At the ωB97M-V/SMD//B3LYP-D4 level, the fourth transition state in the aqueous cleavage of the Hf-O bond of HfF3-OHf(OH)3 (a cluster model of HfO2) by H2O2 (keeping its O-O bond) (3 further explicit waters, etchant at 1 mol/L, a path on which the metal first binds the new group; at this point: Hf-O breaks) shows a Hf-O Wiberg bond order (bond to the leaving group) of 0.10, an IAO atomic charge at the Hf centre of 1.87 e and a leaving-oxygen IAO charge of -0.82 e.
According to RPBE, Ti_1 on Mg(0001) (remark: the same calculation in r2SCAN+rVV10 missed its lab check on metal adatoms) has an atomic adsorption energy with respect to the isolated atom (negative means binding) of -2.014 eV.
At the rev-vdW-DF2 level, the sublimation 1/2 Mn2(C4H14NSi2)4(s) → MnC8H28N2Si4(g) (C4H14NSi2 has SMILES C[SiH](C)[N-][SiH](C)C) (molecular crystal, space group P-1, 1 formula unit per primitive cell) (remark: this method missed its lab check on differences between like compounds; probably too high, as the crystal has no thermal expansion or disorder; the crystal's bond lengths may be wrong, to judge by measurements; a very soft mode may overstate the entropy and pressure) shows an entropy of sublimation at 298 K and 1 bar of 308 J/(mol K).
At the rev-vdW-DF2 level, the surface reaction SiH3N(CH3)2* → SiH2N(CH3)2* + H* on the silicon-terminated (111) face of C54-phase TiSi2 at an initial C6H6 coverage of 1.7 per nm² (1.82 nm² cell) (remark: this method missed its lab check on clean surfaces' barriers) shows a reaction barrier measured from the adsorbed reactant of 0.04 eV.
According to rev-vdW-DF2, Ir(C2H4)2Cp adsorbed on Ir(211) precovered with 5.5 H per nm² (1.82 nm² cell) (remark: this method missed its lab check on clean surfaces) has a formation energy (against Ir(C2H4)2Cp(g)) of -3.09 eV and an adsorption energy difference from the bare surface (positive if weaker) of 1.83 eV.
At the optB86b-vdW on r²SCAN geometries level, a Mo-for-Si substitution in titanium monosilicide (space group Pnma, orthorhombic) (remark: not checked against measurements) shows a defect formation energy of dissolved Mo, chemical potentials fixed by bulk Mo and bulk Si of 2.83 eV.
According to r²SCAN on HSE06 geometries, a complex of a Ta-for-Hf substitution and a C-for-O substitution in monoclinic hafnium dioxide (charge -2, spin 1/2, on the O site with 4 Hf at a mean 2.20 Å, about C1 symmetry) has an integrated spin density summed over all C sites of 0.01 electrons, an integrated spin density summed over all Hf sites of 0.20 electrons, an integrated spin density summed over all O sites of 0.24 electrons and an integrated spin density summed over all Ta sites of 0.55 electrons.
At the r²SCAN+rVV10 level, the reaction AsH3(g) + Cl* → AsH2* + HCl(g) (exchange with a surface group; the molecule's H atom bonds to the surface group's Cl atom, and the rest of the molecule stays on the surface) at a surface In atom on otherwise clean InAs(110) (a neighbouring As bears H, 1.57 nm² cell) shows a ΔE_ZPE of adsorption, prior to reaction of 0.05 eV and a zero-point energy correction to the reaction energy from the separated reactants to the separated products of -0.02 eV.
At the r²SCAN-D4//ωB97X-D3(BJ) level, the gas-phase silylation MnCp2 + SiH4 → Mn(SiH3)Cp + CpH (remark: not checked against measurements; a ground state's spin is unsure) shows a heat of reaction ΔH at 298 K of 94.9 kJ mol⁻¹.
According to rev-vdW-DF2, surface Cl-transfer reaction Al(N(CH3)2)2* + ZrCl4* → Al(N(CH3)2)2Cl* + ZrCl3* on ZrAl3(110) (D023 structure, Al-terminated) (remark: this method puts whole depositions too far uphill) has a reaction energy with each species adsorbed separately of 0.39 eV.
At the HSE06 on r²SCAN geometries level, the O atom (of those within 4 Å) whose 1s level changes most at interstitial H (charge -1) in a-InGaZnO (In:Ga:Zn = 1:3:6) (remark: such values missed their lab check; a learned potential made the glass; some sites include a lasting rearrangement of the glass; most sites probably have a lower form) shows an absolute value of C_Q(¹⁷O), averaged over 32 sites of 3.95 MHz, a smallest absolute ¹⁷O quadrupole coupling constant C_Q among 32 sites of 1.29 MHz, an upper end of the range of ¹⁷O C_Q magnitudes across 32 sites of 5.95 MHz, a standard deviation (1σ) of the magnitude of the ¹⁷O quadrupolar coupling constant C_Q over 32 sites of 1.24 MHz, an unsigned ¹⁷O QCC (C_Q), avg. of the 5 O(2 Ga, 1 Zn) sites of 4.88 MHz and an unsigned ¹⁷O QCC (C_Q), avg. of the 9 O(1 Ga, 2 Zn) sites of 4.73 MHz.
According to HSE06 hybrid DFT, a complex of the O interstitial and a C self-interstitial in 4H-carborundum (space group P6_3mc, hexagonal) (net spin 1 μB at charge +1 and 0 μB at charge 0) (remark: such barriers missed their lab check, and real ones can be far lower) has a Marcus barrier for hole capture in charge state 0 of 0.54 eV.
According to GGA-PBEsol, the band of the rock of CH3 bonded to Si (the 3rd highest in wavenumber of 3 such; one mode per cell) at the reacting site after the step O-H* + SiMe3(NMe2) → O-SiMe3* + HNMe2 on (111) face of silicon with one OH grafted onto each outermost silicon atom (1.2 nm² cell) (remark: an idealized termination; the product may have lower forms) has a vibrational frequency in the harmonic approximation of 655 cm⁻¹.
At the r2SCAN meta-GGA level, an additional ruthenium atom in the amorphous CaMgSi2O6 matrix (charge +4, Fermi level at mid-gap, mean over cells' lowest sites) (remark: not checked against measurements; a learned potential made the glass) shows an E_sol vs. bulk Ru of 6.13 eV and a solution energy referenced to the isolated Ru atom of -0.15 eV.
According to GGA-PBEsol, the band of the bend of OH bonded to Hf and Si (mixed with the O-C stretch of CH3 bonded to O; one mode per cell) at the reacting site after the step O-Hf(OMe)3* + H2S → O-Hf(OMe)2(SH)* + MeOH (earlier: Hf(OMe)4 monomer binds at O-H and loses OMe as MeOH) on α-cristobalite SiO2(101) with 4.9 single silanols per nm² (1.6 nm² cell) (remark: such values missed their lab check in r2SCAN+rVV10; the product may have lower forms) has a vibrational frequency in the harmonic approximation of 1137 cm⁻¹.
According to RPBE, a complex of a monovacancy and Cr at a substitutional site in elemental tantalum (space group Im-3m, cubic) (in the lowest form on its migration path) (remark: the same calculation in PBEsol missed its lab check) has a P_min, lowest principal value of the elastic dipole tensor Pij (P > 0 for expansion) of -17.6 eV, an intermediate eigenvalue of the elastic dipole tensor (positive for lattice expansion) of -17.2 eV and a highest principal component of the elastic dipole tensor, P_max (positive for expansion of the host) of -17.2 eV.
According to PBEsol on HSE06 geometries, Au on Ga's site in wurtzite GaN (space group P63mc) (charge -1, spin 1/2, about C3v symmetry, nucleus: Ga with 4 N at 1.88 to 1.96 Å, 3.21 Å from the atom with the most spin, mean of 6 alike) has a ⁶⁹Ga nuclear quadrupole coupling eQV_zz/h of -16.6 MHz and a ∫(ρ↑ − ρ↓) dV over the atom's Voronoi cell of 0.000 electrons.
At the HISS level, a missing P atom in zincblende gallium monophosphide (space group F-43m, cubic) (net spin 1 μB at charge +2 and 0 μB at charge +1) (remark: one charge is never the lowest (negative U); such values missed their lab check) shows a reorganisation energy λ for q = +2, starting at the q = +1 equilibrium geometry of 0.73 eV, a Huang–Rhys factor for lattice relaxation after the charge-state change +1 → +2, evaluated in charge state +2 of 62, an effective phonon energy ħΩ in charge state +2, along the +2/+1 configuration coordinate of 11 meV, a reorganisation energy λ for q = +1, starting at the q = +2 equilibrium geometry of 0.55 eV, a Huang–Rhys factor for lattice relaxation after the charge-state change +2 → +1, evaluated in charge state +1 of 46 and an effective phonon energy ħΩ in charge state +1, along the +2/+1 configuration coordinate of 12 meV.
According to LAK on r²SCAN geometries, an O atom (bonded to 2 In and 2 Ga; 3.64 Å from the defect) at an O vacancy (charge 0; the missing O was bonded to 1 In and 2 Ga; nearest metals In at 1.8 Å, Ga at 1.8 Å, Ga at 2.7 Å, Ga at 3.0 Å and In at 3.6 Å) in amorphous oxide of In and Ga in the atomic ratio 2:1 (remark: such values missed their lab check; a learned potential made the glass; the structure isn't a minimum in HSE06; it may ionize in a larger cell) has a C_Q (e²qQ/h) of ¹⁷O of 1.47 MHz.
According to harmonic transition-state theory on RPBE//rev-vdW-DF2, the reaction Ru(dmpd)2* → Ru(dmpd)* + dmpd* on Ru(10-15) precovered with 5.9 NH per nm² (1.69 nm² cell, dmpd: 2,4-dimethylpentadienyl) (remark: the layer rearranges into a higher form than its reference, and a lower one may exist; the search may have missed a lower arrangement of the layer; may be too fast, as any rise to the separated fragments isn't counted; DFT didn't follow the whole path; the reactant is unbound in this method, so this means little) has a log10 kf(200 °C) in s⁻¹ of 13.0, a log10 kf(300 °C) in s⁻¹ of 13.1 and a log10 kf(400 °C) in s⁻¹ of 13.1.
At the RPBE//rev-vdW-DF2 level, adsorbed N2 on Mo(110) with preadsorbed Cl at 8.9 atoms/nm² (1.12 nm² cell) (remark: the same calculation in rev-vdW-DF2 missed its lab check on clean surfaces) shows a surface binding energy of the adsorbate, Eb (negative if bound) of 0.06 eV.
At the RPBE on rescaled r²SCAN geometries level, the V_Ir–S complex in iridium monosilicide (space group Pnma, orthorhombic) (S next to 4 Si and 1 Ir) (remark: not checked against measurements) shows an Eb of interstitial S to the vacancy (no ZPE, Eb > 0 for attraction) of 2.21 eV and a zero-point-corrected vacancy binding energy E_bind of interstitial S (ZPE from r2SCAN, positive when binding is favorable) of 2.24 eV.
At the HSE06 hybrid DFT level, an O atom in an interstitial position near the boundary between orthorhombic HfO2(100) and amorphous SiO2 (1.2 Å into the amorphous SiO2 from interface 1, bonded to 2 O at charge +2, bonded to 1 Hf + 1 Si at charge -2) (remark: one site in one model; includes a wider rearrangement of the stack; the defect moves or rebonds away from this site; its depth differs with its charge; this method missed its lab check) shows a (+1/0) charge transition level above the VBM of amorphous SiO2 of 2.33 eV and an energy from the +1/0 transition level up to the amorphous SiO2 CBM of 5.15 eV.
At the HSE06 on r²SCAN geometries level, an In atom (bonded to 6 O; 3.22 Å from the defect) at an O vacancy with one H 3.3 Å away (charge -1; as H on metal; the missing O was bonded to 3 In and 1 Zn; the metals nearest to the vacant site are In at 1.7 Å, In at 2.1 Å, In at 2.5 Å, In at 2.7 Å and Zn at 3.7 Å) in a-InGaZnO (In:Ga:Zn = 3:1:2) (remark: such values missed their lab check, which had only other elements; a learned potential made the glass; it may ionize in a larger cell; metals trap two of the electrons, and in HSE06 such forms are almost never as stable as charge +1) shows a QCC C_Q for In-115 of 182 MHz.
At the DFT-LDA level, Cr-doped antipolar orthorhombic Pbca HfO2 with 12.5% Cr on the cation sites and 3.12% charge-compensating O vacancies on the O sites (stress-free, one quasi-random Hf28Cr4O62 cell) (remark: not checked against measurements) shows a shortest pseudocubic lattice parameter of 4.942 Å, a middle pseudocubic lattice parameter of 4.966 Å and a longest pseudocubic lattice parameter of 5.124 Å.
At the LAK on r²SCAN+rVV10 geometries level, fluorine-doped 2H-MoS2 (P63/mmc) at a doping level of 7.7×10²⁰ atoms/cm³ (2.08% S-site substitution) (bulk layered crystal, periodic array of neutral dopants, at the undoped r2SCAN+rVV10 lattice, site symmetry m, no spin-orbit coupling) (remark: not checked against measurements; another form is close in energy, and other methods may prefer it) shows a VBM shift upon doping, with host-core alignment of -0.014 eV, a retained spectral weight at the valence band maximum (VBM) of 97 %, a percentage contribution of fluorine to the valence band maximum (VBM) of 0.3 %, a VBM spin splitting (minority − majority) of 0.018 eV, a conduction-band shift ΔEc relative to the undoped crystal, aligned at the host cores of 0.003 eV and a fraction of spectral weight preserved at the conduction band edge of 81 %.
At the r2SCAN meta-GGA level, ZnS (space group F-43m) (in tension along [110], other stresses relaxed) (remark: on a k-mesh that may miss the band edges) shows a calculated band-gap energy at 0% tensile elongation of 2.69 eV, a calculated band-gap energy at 1% tensile elongation of 2.64 eV, a calculated band-gap energy at 2.5% tensile elongation of 2.57 eV, a calculated band-gap energy at 5% tensile elongation of 2.46 eV, a calculated band-gap energy at 7.5% tensile elongation of 2.35 eV and a calculated band-gap energy at 10% tensile elongation of 2.26 eV.
At the r²SCAN with half a core hole level, an O atom (of a hydroxyl; neighbours Zn at 1.95 Å (which has 5 O), In at 2.10 Å (6 O); H at 0.983 Å; 0.98 Å from the defect) at interstitial H (charge +1; as a hydroxyl; nearest metals Zn at 2.3 Å, In at 2.6 Å, Ga at 2.8 Å, Zn at 2.9 Å and Ga at 2.9 Å) in a-InGaZnO (In:Ga:Zn = 1:3:2) (1 eV broadening, energy scale calibrated to ZnO's measured peak) (remark: not checked against measurements; a learned potential made the glass; includes a lasting rearrangement of the glass) shows an O K-edge absorption cross section at the 1st of 2 peaks of 0.84 Mb and a σ_abs at O K-edge peak 2 of 2 of 1.51 Mb.
At the PBE0-D3(BJ)//ωB97X-D3(BJ) level, the gas-phase dissociation LaH(OEt)2 → La(OEt)2 + H (remark: not checked against measurements) shows a BDE(0 K) of 2.64 eV.
At the HSE06-D3(BJ)//r²SCAN+rVV10 level, the etch step *ZnF2 + *O + HF(g) + HF(g) → *ZnF2-F + *O-H + HF(g), where F is shared with Zn and Zn (HF splitting its H-F bond over ZnF2 and O, with a second HF as the proton's relay) on wurtzite ZnO(0001), fluorinated, bridging F at 5.6 nm⁻² (1.08 nm² cell) (remark: not checked against measurements; a barrierless path may exist; a higher saddle may lie on the way; other bonds change too; the polar slab has an unscreened field; the product isn't quite the equation's; the saddle covers only a later part of the step; the saddle covers only part of the step) shows an E(TS) − E(adsorbed products) of 0.26 eV.
According to HSE06+D3(BJ), a single O vacancy near where noncrystalline Al2O3 meets the (001) face of SnO (2.8 Å into the SnO from interface 2, at a site bonded to 4 Sn) (remark: one site in one model; not converged with the cell's size; this method missed its lab check) has an effective correlation energy U_eff at charge state +1 of 0.12 eV.
At the binary-encounter-Bethe (BEB) theory on G0W0 levels//ωB97X-D3(BJ) level, gaseous Y(SiH3)3 (name: tris(silyl)yttrium) (remark: not checked against measurements) shows a peak electron-impact total ionization cross section (TICS) of 20.9 Å² and an incident electron energy at maximum ionization cross section of 54 eV.